Computed values

At the PBE+D3 level, the S$_{Se}^{0}$ defect in ordered CdS$_{0.5}$Se$_{0.5}$ in P4/mmm, no. 123 (32-atom cell, from the pure elements) (remark: doubtful: it includes the strain energy of another functional's geometry) shows a ΔE$_{f}$ of -0.3 eV.
According to DFT (PBE), the V$_{As}^{0}$ defect (site 4 of 4) in ordered AlP$_{0.25}$As$_{0.75}$ in Cm, no. 8 (32-atom cell) has a mean outward NN displacement Δr around the defect of -0.200 angstrom and a displacement d$_{max}$ of the most displaced host atom of 0.660 angstrom.
According to r2SCAN meta-GGA, the S$_{As}$ defect in SrCu$_{2}$As$_{2}$ in P$\bar{3}$m1, no. 164 (8.33% S) has a density of states within about 0.4 eV of the Fermi energy of 0.625 states/eV per atom.
At the optB88-vdW level, a sheet of WHfSe$_{4}$ in Cm, no. 8 (1 layer) shows a density of states within about 0.2 eV of the Fermi energy of 0.597 states/eV per atom.